r²SCAN gives Pr2TeSe2 (Pnma) a mass per unit volume of 6.41 g cm⁻³ and an energy relative to the most stable decomposition products of -1 meV atom⁻¹.
r²SCAN gives La8Sc3Al4HfO24 (P4/m) a formation energy from the elements of -3.7 eV atom⁻¹.